crystal, symmetry, system, theory, remark, ΔEf [eV]
CaSnO₃, P2₁/c, "neutral interstitial tin, vs. pure elements, 40 atoms/cell", DFT (r2SCAN), doubtful: it includes the strain energy of another functional's geometry, 6.13
TaNb₃As₂P₂, C2, "neutral arsenic vacancy defect (site 2 of 2), vs. pure elements, 32 atoms/cell", hybrid DFT (HSE06), doubtful: it includes the strain energy of another functional's geometry, 4.45
Ba₂Mg₆Ga₃, P31m, "neutral magnesium-on-barium antisite, vs. pure elements, 33 atoms/cell", DFT (r2SCAN), doubtful: it includes the strain energy of another functional's geometry, 1.77
BaPdSbO₆, P312, "neutral interstitial palladium, vs. pure elements, 27 atoms/cell", TM, doubtful: it includes the strain energy of another functional's geometry, -2.22
Ti₆BP₂, P6̄2m, "neutral titanium vacancy defect (12-fold site), vs. pure elements, 27 atoms/cell", DFT (r2SCAN), -, 3.56
W₃MoS₇Se, Pm, "neutral interstitial selenium, vs. pure elements, 24 atoms/cell", DFT (PBEsol), doubtful: it includes the strain energy of another functional's geometry, 2.62
TiCuAl, Amm2, "neutral titanium vacancy defect (next to 5 Al, 7 Cu and 4 Ti), vs. pure elements, 36 atoms/cell", DFT (LDA), doubtful: it includes the strain energy of another functional's geometry, 2.70
Ca₂Mg₃Ga, R3̄m, "neutral magnesium vacancy defect, vs. pure elements, 24 atoms/cell", DFT (PBEsol), -, 0.99
RuNi₄, I4/m, "neutral carbon in an interstitial position, 30-atom simulation cell, Ru-rich chemical potentials", DFT (PBEsol), -, 0.70
Hf₃Ti₂W₃C₄, P3m1, "neutral interstitial carbon, vs. pure elements, 48 atoms/cell", optPBE-vdW, doubtful: it includes the strain energy of another functional's geometry, -2.39
Mg₄PdAg₂, R3̄m, "neutral magnesium vacancy defect (7-fold site), vs. pure elements, 28 atoms/cell", hybrid DFT (HSE06), doubtful: it includes the strain energy of another functional's geometry, 1.64
Zr₃PdCu₂Al₃, P31m, "neutral zirconium-on-aluminum antisite, vs. pure elements, 27 atoms/cell", OFR2, doubtful: it includes the strain energy of another functional's geometry, 1.99
La₃RhAl₃Ge₂, P31m, "neutral lanthanum vacancy defect, vs. pure elements, 27 atoms/cell", DFT (PBEsol), -, 3.47
MnPt₄PdAs, P4/mmm, "neutral palladium vacancy defect, vs. pure elements, 28 atoms/cell", DFT (r2SCAN), -, 1.52
Hf₂ZrTiO₈, P4̄2m, "neutral interstitial hafnium, vs. pure elements, 24 atoms/cell", DFT (r2SCAN), doubtful, 3.07
MnPd₁₄Cu, P4/mmm, "neutral palladium vacancy defect (site 2 of 5), vs. pure elements, 32 atoms/cell", DFT (PBEsol), -, 1.35